- monoclinic AgBS2 (C2/c): hybrid DFT (HSE06) (remark: doubtful: it relaxed to a cell whose proportions differ from the given one's by over 8%) theoretical energy band gap 2.86 eV
- tetragonal ZrYAs (I4/mmm): hybrid DFT (HSE06) theoretical energy band gap 0.00 eV
- orthorhombic BAl2N3 (Cmc2_1): HISS theoretical energy band gap 6.84 eV
- cubic PdCa4 (Pm-3m): hybrid DFT (HSE06) theoretical energy band gap 0.00 eV
- tetragonal Cu3Rh2Mo3 (P-4m2): BEEF-vdW theoretical energy band gap 0.00 eV
- InAu2AsS4 (P1), at 6 GPa: hybrid DFT (HSE06) theoretical energy band gap 1.01 eV
- Zn2BiSbO6 (R-3): PBEsol+U+D3(BJ) theoretical energy band gap 2.19 eV
- NbZn2Ga (P4/mmm): optB86b-vdW theoretical energy band gap 0.00 eV
- monoclinic MoW2Ta3 (P2/m): optB88-vdW theoretical energy band gap 0.00 eV
- orthorhombic Rh2Ta (Cmmm): HSE12 theoretical energy band gap 0.00 eV
- Ca2TeF2 (I4/mmm), on the lattice of Sr2TeF2: hybrid DFT (HSE06) theoretical energy band gap 2.19 eV
- cubic AgAuNi2 (Fm-3m): LAK theoretical energy band gap 0.00 eV
- monoclinic CaMgRa2Se4 (P2/m), on the lattice of Ba2MgCaSe4: DFT (r2SCAN) theoretical energy band gap 2.10 eV
- ScNb2Ru3 (P4/mmm): hybrid DFT (HSE06) theoretical energy band gap 0.00 eV
- cubic AgSc2Mg (Fm-3m), on the lattice of MgY2Ag: hybrid DFT (HSE06) theoretical energy band gap 0.00 eV
- orthorhombic RhCu2Ru3Mo2 (Amm2): DFT (LDA) theoretical energy band gap 0.00 eV
- orthorhombic GaZn2CuSr (Imm2): r²SCAN+SOC theoretical energy band gap 0.00 eV
- rhombohedral Ga5N2PAs2 (R3m): HSE03 theoretical energy band gap 0.00 eV
- In2SnTe5 (P1): hybrid DFT (HSE06) theoretical energy band gap 0.68 eV
- Pb2CdSnSe4 (R-3m): DFT (r2SCAN) theoretical energy band gap 0.49 eV
- tetragonal Cd2SO (P-4m2): r²SCAN0 theoretical energy band gap 1.89 eV
- rhombohedral Ga2Zn6Ca3Sr (R3m): hybrid DFT (HSE06) theoretical energy band gap 0.00 eV
- cubic CoMnZrSi (F-43m): hybrid DFT (HSE06) theoretical energy band gap 1.48 eV
- orthorhombic PtPd2MnO6 (Cmmm), +1.5% biaxial strain in the (001) plane: hybrid DFT (HSE06) theoretical energy band gap 0.00 eV